Relaxed structures from a DFT study of these cases:
- a Si vacancy with added 2 H near the interface of nitrided SiO2 on 4H-SiC(11-20)
- a Si vacancy near the interface of nitrided SiO2 on 4H-SiC(11-20)

They can include metastable forms and reference structures, such as a clean host or a free molecule. Learned potentials proposed many of the starting structures, and made any amorphous part.

A periodic cell (C68H6N12O60Si106, charge +2, net moment 2 μB), relaxed in r2SCAN:
252
Lattice="10.6618 0 0 0 10.0772 0 0.2082 1.0451 27.3764" pbc="T T T"
Si 2.631 0.172 0.594
C 2.723 2.13 0.561
Si 0.948 2.879 0.631
Si 8.014 0.397 0.724
Si 9.949 5.386 0.676
Si 6.191 7.816 0.703
C 6.3 9.688 0.701
Si 6.268 2.851 0.777
N 0.873 4.642 0.85
Si 4.587 5.285 0.772
Si 0.932 7.842 0.764
N 7.854 2.147 0.908
N 6.211 4.604 0.895
N 4.62 7.036 0.908
N 10.007 7.135 0.897
N 1.003 9.605 0.852
C 0.041 2.126 2.133
C 8.933 4.665 2.122
C 7.202 7.17 2.147
C 3.616 9.658 2.129
Si 0.072 0.238 2.166
Si 5.373 0.262 2.196
C 5.347 2.145 2.245
Si 3.582 2.743 2.197
Si 8.912 2.775 2.169
C 3.582 4.64 2.219
Si 1.819 5.271 2.195
Si 7.164 5.283 2.189
C 1.872 7.152 2.217
Si 3.642 7.752 2.203
Si 8.976 7.798 2.173
C 8.96 9.698 2.159
Si 2.717 0.216 3.706
Si 8.067 0.246 3.728
C 2.694 2.116 3.73
Si 0.919 2.75 3.715
C 0.935 4.642 3.747
Si 9.822 5.28 3.716
C 9.83 7.18 3.746
Si 0.956 7.791 3.746
Si 6.297 7.796 3.722
C 0.937 9.684 3.742
C 6.284 9.688 3.731
C 8.063 2.147 3.751
Si 6.271 2.765 3.756
C 6.284 4.658 3.757
Si 4.494 5.272 3.754
C 4.516 7.173 3.767
Si 0.059 0.236 5.276
Si 5.391 0.237 5.266
C 0.051 2.13 5.279
C 5.381 2.131 5.292
Si 3.6 2.748 5.269
Si 8.94 2.757 5.28
C 3.605 4.638 5.293
C 8.94 4.646 5.273
Si 1.828 5.27 5.275
Si 7.165 5.279 5.278
C 1.843 7.167 5.287
C 7.176 7.173 5.271
Si 3.619 7.794 5.284
Si 8.95 7.796 5.273
C 3.612 9.683 5.271
C 8.944 9.684 5.281
C 2.718 2.13 6.829
C 8.048 2.13 6.83
Si 0.942 2.753 6.809
Si 6.271 2.754 6.817
C 0.946 4.641 6.825
C 6.276 4.643 6.826
Si 4.501 5.274 6.817
Si 9.834 5.274 6.802
C 4.508 7.171 6.834
C 9.842 7.167 6.817
Si 0.957 7.792 6.811
Si 6.282 7.796 6.796
C 0.946 9.681 6.833
C 6.273 9.683 6.819
Si 2.721 10.314 6.81
Si 8.05 10.314 6.809
Si 1.84 5.272 8.346
Si 7.17 5.278 8.341
C 7.17 7.172 8.334
Si 8.95 7.785 8.333
Si 5.385 10.305 8.349
C 5.382 2.125 8.369
C 10.713 2.127 8.363
Si 8.936 2.748 8.355
Si 3.608 2.758 8.36
C 3.616 4.647 8.371
C 8.942 4.637 8.356
C 1.857 7.167 8.357
Si 3.63 7.798 8.361
C 3.604 9.688 8.376
C 8.938 9.675 8.366
Si 10.711 10.312 8.359
C 2.711 2.148 9.93
C 8.037 2.115 9.911
Si 0.929 2.746 9.894
Si 6.266 2.763 9.884
C 0.952 4.633 9.898
C 6.281 4.651 9.898
Si 4.51 5.283 9.891
Si 9.839 5.259 9.876
C 4.537 7.179 9.935
C 9.863 7.156 9.87
Si 0.962 7.789 9.868
Si 6.321 7.766 9.887
C 0.93 9.679 9.929
C 6.273 9.657 9.912
Si 2.702 10.331 9.902
Si 8.039 10.301 9.886
N 7.32 7.059 11.195
C 10.692 2.104 11.448
C 5.38 2.168 11.441
Si 8.907 2.715 11.446
C 8.933 4.608 11.438
Si 1.85 5.267 11.409
Si 7.19 5.312 11.385
C 1.844 7.174 11.418
Si 8.937 7.733 11.364
Si 3.615 7.835 11.428
Si 5.353 10.337 11.397
Si 3.596 2.789 11.462
C 3.648 4.694 11.464
C 8.9 9.625 11.46
C 3.571 9.72 11.469
Si 10.688 10.286 11.465
Si 9.861 5.217 12.929
C 9.842 7.115 12.915
Si 0.957 7.769 12.946
Si 7.949 10.224 12.943
C 7.981 2.066 13.043
Si 0.884 2.699 13.001
Si 6.252 2.815 12.982
C 0.949 4.606 12.961
C 6.33 4.759 13.016
Si 4.55 5.391 12.987
C 6.14 9.628 12.983
Si 2.684 10.355 13.021
C 2.668 2.165 13.071
C 4.59 7.349 13.06
C 0.915 9.649 13.089
C 5.816 8.188 13.159
N 1.977 7.108 14.237
N 10.562 1.951 14.321
N 5.227 2.216 14.29
N 3.535 4.72 14.322
Si 1.879 5.361 14.373
Si 8.857 7.52 14.42
N 8.903 9.463 14.41
Si 5.306 10.529 14.41
Si 8.98 2.702 14.528
Si 3.648 2.944 14.481
Si 7.374 5.451 14.452
Si 3.501 7.891 14.452
C 9.057 4.589 14.554
C 3.606 9.732 14.577
Si 10.633 10.3 14.572
H 8.372 9.743 15.244
H 3.057 10.116 15.445
O 6.382 10.182 15.58
O 0.99 5.1 15.73
O 9.732 7.029 15.736
H 8.412 2.189 15.8
O 6.504 5.178 15.801
Si 10.047 5.412 15.941
O 3.159 2.627 16.019
H 3.906 6.191 15.976
O 4.064 7.18 15.977
O 0.383 9.882 16.099
O 4.216 4.782 17.096
Si 5.829 5.103 17.248
Si 6.357 10.049 17.172
Si 3.346 3.423 17.437
O 9.588 4.994 17.424
O 5.051 9.139 17.495
Si 4.628 7.61 17.58
O 7.72 9.338 17.592
Si 0.522 10.008 17.743
O 6.335 1.419 17.806
O 5.856 6.615 17.837
O 0.456 1.497 18.087
O 1.918 3.666 18.11
O 6.489 4.002 18.189
O 1.936 9.419 18.261
O 4.244 2.65 18.538
O 3.395 7.338 18.541
O 10.041 9.206 18.565
Si 5.847 2.617 18.749
Si 0.981 2.697 19.034
Si 9.892 5.028 19.023
Si 8.493 9.303 19.032
O 0.431 6.079 19.329
Si 2.702 8.549 19.404
O 10.35 3.549 19.485
O 7.861 8.031 19.787
O 8.605 5.51 19.883
O 8.232 10.627 19.922
O 3.943 9.345 20.05
O 6.334 2.397 20.242
O 1.858 2.148 20.26
O 1.742 7.96 20.546
Si 0.632 6.81 20.776
Si 8.405 6.87 20.777
Si 7.208 1.241 20.989
O 9.865 7.426 21.229
O 6.139 10.177 21.431
Si 4.559 9.796 21.492
Si 2.35 1.846 21.766
O 3.748 1.054 21.851
O 1.02 5.725 21.906
O 7.426 6.619 22.016
O 8.072 1.972 22.134
O 1.17 0.977 22.458
O 4.308 8.577 22.512
O 2.633 3.188 22.621
O 9.685 4.126 22.652
O 7.001 4.219 22.939
Si 8.332 3.291 23.064
Si 0.177 5.165 23.186
Si 6.823 5.794 23.3
O 5.288 6.306 23.553
Si 4.935 7.884 23.839
O 10.17 6.385 23.971
O 6.389 8.54 24.036
Si 1.01 10.848 24.062
Si 2.313 3.402 24.2
O 1.212 4.566 24.258
O 10.12 10.725 24.417
O 1.904 9.595 24.511
O 8.587 2.799 24.587
O 7.685 5.993 24.661
O 1.633 2.068 24.806
O 8.876 8.273 25.048
O 7.547 10.536 25.007
O 3.608 3.738 25.084
Si 9.089 6.675 25.119
O 4 8.232 25.12
Si 8.889 1.333 25.196
Si 7.419 8.946 25.19
Si 2.842 9.179 25.762
Si 4.047 3.99 26.616
O 9.53 6.126 26.576
O 6.885 8.401 26.608
O 3.388 10.495 26.608
O 9.172 1.302 26.781
O 5.598 3.47 26.828
H 0.407 3.61 26.778
O 4.112 5.619 26.841
O 1.882 8.371 26.786
H 5.969 11.084 27.188

A periodic cell (C68H6N12O60Si106, charge +2, net moment 2 μB), relaxed in r2SCAN:
252
Lattice="10.6618 0 0 0 10.0772 0 0.2082 1.0451 27.3764" pbc="T T T"
Si 2.635 0.178 0.595
C 2.726 2.138 0.563
Si 0.951 2.89 0.633
Si 8.014 0.406 0.728
Si 9.953 5.395 0.676
Si 6.195 7.825 0.703
C 6.301 9.698 0.701
Si 6.272 2.862 0.779
Si 4.589 5.295 0.773
Si 0.933 7.851 0.769
N 7.857 2.157 0.908
N 6.214 4.615 0.896
N 0.877 4.652 0.852
N 4.622 7.047 0.906
N 10.008 7.145 0.897
N 1.005 9.614 0.851
C 0.043 2.138 2.134
C 8.935 4.677 2.122
C 7.204 7.182 2.148
C 3.618 9.669 2.13
Si 0.074 0.249 2.166
Si 5.375 0.274 2.196
C 5.35 2.157 2.246
Si 3.585 2.754 2.199
Si 8.914 2.787 2.17
C 3.584 4.652 2.22
Si 1.821 5.284 2.197
Si 7.166 5.295 2.191
C 1.874 7.164 2.221
Si 3.644 7.763 2.204
Si 8.978 7.809 2.174
C 8.962 9.71 2.16
Si 2.719 0.231 3.706
Si 8.069 0.26 3.729
C 2.696 2.13 3.731
Si 0.92 2.764 3.717
C 0.936 4.656 3.749
Si 9.823 5.294 3.717
C 9.831 7.194 3.747
Si 0.957 7.805 3.748
Si 6.298 7.81 3.723
C 0.938 9.698 3.742
C 6.286 9.702 3.731
C 8.065 2.162 3.751
Si 6.273 2.779 3.758
C 6.286 4.672 3.758
Si 4.496 5.286 3.756
C 4.518 7.187 3.767
Si 0.06 0.252 5.276
Si 5.392 0.253 5.267
C 0.052 2.146 5.28
C 5.382 2.147 5.293
Si 3.601 2.764 5.27
Si 8.94 2.774 5.282
C 3.606 4.654 5.294
C 8.941 4.663 5.273
Si 1.829 5.286 5.277
Si 7.167 5.295 5.279
C 1.843 7.183 5.289
C 7.177 7.19 5.272
Si 3.62 7.811 5.284
Si 8.951 7.812 5.274
C 3.613 9.699 5.27
C 8.944 9.7 5.281
C 2.718 2.149 6.83
C 8.048 2.149 6.831
Si 0.942 2.771 6.811
Si 6.271 2.772 6.818
C 0.946 4.659 6.827
C 6.276 4.661 6.827
Si 4.501 5.293 6.818
Si 9.834 5.293 6.804
C 4.508 7.189 6.832
C 9.842 7.186 6.818
Si 0.956 7.811 6.812
Si 6.282 7.815 6.796
C 0.946 9.699 6.832
C 6.274 9.702 6.819
Si 2.721 10.332 6.809
Si 8.052 10.332 6.81
Si 1.839 5.292 8.348
Si 7.17 5.3 8.34
C 7.17 7.193 8.334
Si 8.95 7.808 8.335
Si 5.386 10.325 8.349
C 5.382 2.146 8.37
C 10.713 2.147 8.365
Si 3.607 2.778 8.361
Si 8.936 2.768 8.357
C 3.615 4.667 8.372
C 8.942 4.657 8.358
C 1.856 7.188 8.357
Si 3.628 7.82 8.358
C 3.604 9.709 8.374
C 8.938 9.697 8.363
Si 10.711 10.332 8.36
C 8.037 2.138 9.913
C 2.711 2.172 9.93
Si 0.927 2.767 9.898
Si 6.268 2.784 9.884
C 0.95 4.655 9.9
C 6.278 4.673 9.898
Si 4.508 5.308 9.89
Si 9.838 5.283 9.877
C 4.535 7.202 9.931
C 9.86 7.179 9.874
Si 0.959 7.813 9.866
Si 6.321 7.792 9.886
C 0.931 9.702 9.927
C 6.274 9.681 9.91
Si 8.042 10.323 9.89
Si 2.702 10.353 9.9
N 7.316 7.087 11.195
C 5.376 2.189 11.444
C 8.932 4.631 11.439
Si 1.843 5.291 11.412
Si 7.195 5.343 11.373
C 1.84 7.197 11.417
Si 8.934 7.771 11.369
Si 3.612 7.866 11.417
C 8.893 9.657 11.45
Si 5.363 10.355 11.4
C 10.694 2.127 11.453
Si 8.908 2.733 11.453
Si 3.593 2.814 11.459
C 3.645 4.719 11.467
C 3.577 9.749 11.464
Si 10.684 10.305 11.467
Si 9.861 5.251 12.928
C 9.827 7.136 12.927
Si 0.95 7.81 12.938
C 7.984 2.09 13.047
Si 0.873 2.712 13.018
Si 6.267 2.839 12.957
C 0.946 4.628 12.969
C 6.327 4.788 13.01
Si 4.545 5.429 12.976
C 4.588 7.384 13.045
C 6.149 9.665 12.987
Si 7.998 10.219 13.012
Si 2.679 10.381 13.015
C 2.672 2.195 13.07
C 0.922 9.684 13.085
C 5.807 8.233 13.181
N 1.972 7.146 14.231
N 10.553 1.965 14.335
N 5.256 2.315 14.332
N 3.536 4.765 14.344
Si 1.866 5.403 14.375
Si 7.411 5.527 14.39
Si 3.493 7.941 14.42
N 8.949 9.492 14.358
Si 5.318 10.574 14.415
Si 8.98 2.725 14.53
Si 3.63 2.98 14.472
C 9.05 4.625 14.549
Si 8.937 7.72 14.453
C 3.612 9.777 14.573
Si 10.556 10.285 14.574
H 6.137 3.834 15.434
H 3.044 10.151 15.433
O 6.39 10.266 15.576
O 0.979 5.147 15.737
H 8.384 2.273 15.812
O 6.422 4.727 15.781
H 3.904 6.198 15.846
O 9.736 7.083 15.751
Si 10.034 5.461 15.93
O 4.077 7.179 15.918
O 3.15 2.629 16.008
O 0.415 9.855 16.082
Si 6.42 10.051 17.146
O 4.173 4.737 17.172
Si 5.766 5 17.326
O 9.546 5.017 17.401
Si 3.302 3.36 17.457
Si 4.697 7.586 17.489
O 5.123 9.107 17.451
O 5.955 6.566 17.598
O 7.754 9.326 17.602
Si 0.547 9.928 17.719
O 6.356 1.403 17.834
O 0.5 1.409 18.11
O 1.878 3.619 18.115
O 1.965 9.3 18.215
O 6.431 3.97 18.32
O 4.206 2.562 18.539
O 3.53 7.277 18.519
O 10.069 9.152 18.578
Si 5.802 2.537 18.811
Si 0.947 2.642 19.041
Si 9.87 4.987 18.998
Si 8.519 9.272 19.037
O 0.442 5.995 19.314
O 10.286 3.482 19.423
Si 2.761 8.466 19.364
O 7.874 7.997 19.784
O 8.602 5.478 19.881
O 8.242 10.585 19.946
O 3.969 9.295 20.034
O 1.828 2.159 20.288
O 6.28 2.309 20.299
O 1.806 7.85 20.497
Si 0.659 6.742 20.75
Si 8.427 6.842 20.776
Si 7.208 1.174 21.02
O 9.902 7.387 21.198
Si 4.559 9.748 21.488
O 6.148 10.102 21.461
O 3.748 1.018 21.811
Si 2.355 1.823 21.774
O 1.028 5.671 21.898
O 7.457 6.601 22.024
O 8.066 1.935 22.149
O 1.18 0.955 22.473
O 4.288 8.546 22.521
O 2.665 3.153 22.637
O 9.684 4.092 22.64
O 7.005 4.2 22.932
Si 8.33 3.265 23.063
Si 0.177 5.13 23.18
Si 6.835 5.776 23.301
O 5.3 6.289 23.55
Si 4.935 7.864 23.846
O 10.17 6.354 23.959
O 6.385 8.527 24.04
Si 1.022 10.83 24.078
Si 2.325 3.381 24.209
O 1.208 4.53 24.253
O 10.132 10.715 24.431
O 1.916 9.576 24.519
O 8.591 2.788 24.589
O 7.691 5.969 24.666
O 1.653 2.047 24.821
O 8.877 8.254 25.028
O 7.558 10.523 24.999
O 3.613 3.742 25.09
Si 9.096 6.658 25.113
O 4.007 8.215 25.133
Si 8.895 1.323 25.201
Si 7.424 8.934 25.186
Si 2.853 9.169 25.774
Si 4.051 3.999 26.622
O 9.542 6.128 26.574
O 6.899 8.403 26.613
O 3.394 10.49 26.614
O 9.171 1.302 26.784
O 5.602 3.479 26.83
H 0.411 3.62 26.779
O 4.115 5.628 26.842
O 1.887 8.368 26.796
H 5.972 11.094 27.187

A periodic cell (C68H6N12O60Si106, charge +1, net moment 1 μB), relaxed in r2SCAN:
252
Lattice="10.6618 0 0 0 10.0772 0 0.2082 1.0451 27.3764" pbc="T T T"
Si 2.63 0.174 0.594
C 2.72 2.135 0.559
Si 0.945 2.886 0.631
Si 8.011 0.405 0.723
Si 9.946 5.391 0.676
Si 6.192 7.821 0.707
C 6.298 9.694 0.699
Si 6.265 2.859 0.779
Si 4.584 5.291 0.773
Si 0.929 7.846 0.769
N 1 9.609 0.85
N 7.85 2.155 0.909
N 0.871 4.648 0.851
N 6.208 4.611 0.896
N 4.619 7.043 0.905
N 10.003 7.141 0.899
C 0.037 2.133 2.131
C 8.93 4.673 2.123
C 3.613 9.665 2.127
Si 0.07 0.244 2.166
Si 5.37 0.269 2.195
C 5.343 2.152 2.244
Si 3.578 2.75 2.197
Si 8.908 2.783 2.172
C 3.578 4.647 2.217
Si 1.815 5.278 2.198
Si 7.16 5.29 2.193
C 1.868 7.159 2.22
C 7.199 7.177 2.152
Si 3.639 7.759 2.203
Si 8.973 7.805 2.177
C 8.957 9.706 2.157
Si 2.714 0.225 3.705
Si 8.064 0.254 3.731
C 2.689 2.124 3.725
Si 0.914 2.758 3.716
C 0.929 4.65 3.747
Si 9.817 5.289 3.721
Si 0.951 7.8 3.75
Si 6.292 7.804 3.727
C 0.933 9.693 3.74
C 6.281 9.697 3.728
C 8.059 2.157 3.751
Si 6.267 2.773 3.758
C 6.28 4.667 3.759
Si 4.489 5.28 3.756
C 4.511 7.181 3.764
C 9.824 7.19 3.75
Si 0.054 0.246 5.277
Si 5.388 0.246 5.265
C 0.046 2.139 5.275
C 5.377 2.141 5.289
Si 3.595 2.757 5.268
Si 8.935 2.768 5.284
C 3.599 4.647 5.289
C 8.934 4.657 5.275
Si 1.821 5.279 5.279
Si 7.159 5.289 5.285
C 1.834 7.177 5.288
C 7.169 7.183 5.275
Si 3.613 7.803 5.282
Si 8.943 7.806 5.282
C 3.608 9.692 5.264
C 8.94 9.694 5.281
C 2.712 2.14 6.82
C 8.044 2.143 6.831
Si 0.936 2.764 6.81
Si 6.266 2.768 6.818
C 0.937 4.652 6.824
C 6.27 4.656 6.829
Si 4.492 5.283 6.818
Si 9.825 5.286 6.813
C 4.497 7.18 6.825
C 9.829 7.181 6.825
Si 0.944 7.803 6.814
Si 6.272 7.806 6.803
C 0.941 9.692 6.829
C 6.271 9.693 6.812
Si 2.716 10.324 6.806
Si 8.048 10.326 6.815
C 7.162 7.182 8.345
Si 5.382 10.327 8.338
C 5.378 2.141 8.356
C 10.71 2.14 8.36
Si 3.602 2.767 8.355
Si 8.934 2.764 8.362
C 3.604 4.655 8.361
C 8.935 4.653 8.363
Si 1.828 5.284 8.351
Si 7.159 5.288 8.358
C 1.834 7.179 8.351
Si 3.609 7.806 8.352
Si 8.938 7.801 8.353
C 3.604 9.695 8.358
C 8.939 9.691 8.368
Si 10.714 10.325 8.364
C 2.709 2.143 9.91
C 8.043 2.138 9.918
Si 0.934 2.763 9.892
Si 6.262 2.77 9.883
C 6.271 4.65 9.9
C 0.939 4.65 9.897
Si 4.499 5.285 9.89
Si 9.823 5.278 9.896
C 4.504 7.184 9.896
C 9.84 7.175 9.892
Si 0.952 7.802 9.878
Si 6.268 7.814 9.882
C 0.941 9.691 9.924
C 6.271 9.698 9.884
Si 2.715 10.329 9.895
Si 8.049 10.324 9.896
C 7.266 7.113 11.277
C 10.713 2.134 11.445
C 5.374 2.175 11.423
Si 3.589 2.778 11.446
C 3.621 4.661 11.431
Si 1.84 5.277 11.417
Si 7.153 5.271 11.441
C 1.843 7.186 11.403
Si 3.629 7.82 11.423
Si 8.976 7.801 11.437
Si 5.368 10.346 11.384
Si 8.931 2.752 11.453
C 8.935 4.636 11.456
C 3.595 9.711 11.451
C 8.955 9.688 11.463
Si 10.731 10.322 11.47
C 6.261 9.929 12.938
Si 8.045 10.32 12.945
C 8.03 2.137 13.05
C 2.679 2.156 13.043
Si 0.914 2.739 12.996
Si 6.241 2.78 12.988
C 0.947 4.639 12.976
C 6.278 4.677 13.03
Si 4.488 5.289 12.989
Si 9.856 5.269 12.961
C 4.382 7.145 12.997
C 9.911 7.174 12.963
Si 1.025 7.787 12.967
Si 2.722 10.353 13.007
C 0.954 9.676 13.09
H 6.668 7.563 14.043
N 2.04 7.114 14.246
N 10.606 2.01 14.327
N 5.229 2.187 14.3
N 3.51 4.632 14.316
Si 1.913 5.367 14.411
N 8.992 9.572 14.431
Si 5.34 10.512 14.412
Si 9.019 2.762 14.543
Si 3.64 2.893 14.49
Si 7.252 5.315 14.515
N 7.424 7.053 14.487
Si 9.005 7.701 14.466
Si 3.616 7.858 14.511
C 3.656 9.719 14.507
C 9.029 4.649 14.567
Si 10.71 10.368 14.583
H 8.447 9.848 15.259
H 3.136 10.077 15.407
O 6.386 10.105 15.587
O 0.974 5.111 15.736
H 8.454 2.219 15.802
O 6.461 4.803 15.828
O 9.785 7.081 15.761
Si 10.041 5.451 15.946
O 4.217 7.33 15.915
O 3.121 2.528 16.006
O 0.446 9.904 16.1
O 4.152 4.674 17.143
Si 5.743 5.006 17.248
Si 6.406 10.016 17.188
Si 3.321 3.318 17.433
O 9.567 5.008 17.42
Si 4.671 7.57 17.448
O 5.177 9.094 17.644
O 7.827 9.374 17.558
O 5.877 6.535 17.741
O 6.399 1.415 17.772
Si 0.564 9.967 17.752
O 0.413 1.438 18.136
O 1.891 3.582 18.102
O 6.391 3.982 18.304
O 1.99 9.412 18.257
O 4.204 2.48 18.512
O 3.458 7.315 18.476
O 10.101 9.133 18.576
Si 5.808 2.544 18.747
Si 0.954 2.654 19.045
Si 9.881 4.999 19.013
Si 8.545 9.274 19.014
O 0.437 6.03 19.317
Si 2.77 8.49 19.354
O 10.322 3.515 19.476
O 7.888 8.001 19.752
O 8.613 5.478 19.903
O 8.264 10.573 19.943
O 3.964 9.301 20.069
O 6.281 2.281 20.246
O 1.835 2.132 20.283
O 1.788 7.901 20.494
Si 0.658 6.782 20.743
Si 8.425 6.856 20.76
Si 7.21 1.177 20.986
O 9.893 7.406 21.21
Si 4.572 9.758 21.495
O 6.163 10.107 21.477
O 3.764 1.026 21.849
Si 2.367 1.816 21.765
O 1.033 5.708 21.896
O 7.453 6.628 22.018
O 8.066 1.951 22.12
O 1.187 0.954 22.475
O 4.295 8.562 22.542
O 2.655 3.157 22.627
O 9.691 4.106 22.638
O 7.012 4.214 22.92
Si 8.334 3.272 23.036
Si 0.184 5.148 23.165
Si 6.84 5.789 23.285
O 5.304 6.292 23.555
Si 4.938 7.866 23.851
O 10.18 6.363 23.966
O 6.39 8.523 24.057
Si 1.025 10.833 24.074
Si 2.32 3.385 24.196
O 1.211 4.541 24.244
O 10.135 10.716 24.434
O 1.913 9.578 24.526
O 8.587 2.786 24.566
O 7.695 5.977 24.656
O 1.65 2.053 24.82
O 8.885 8.257 25.042
O 7.559 10.522 25.008
O 3.608 3.741 25.085
Si 9.098 6.658 25.109
O 4.009 8.21 25.143
Si 8.895 1.33 25.191
Si 7.43 8.933 25.194
Si 2.852 9.165 25.774
Si 4.044 3.995 26.616
O 9.534 6.124 26.576
O 6.908 8.4 26.622
O 3.393 10.487 26.616
O 9.168 1.317 26.779
O 5.596 3.477 26.829
H 0.406 3.618 26.775
O 4.11 5.624 26.842
O 1.886 8.365 26.798
H 5.967 11.086 27.184
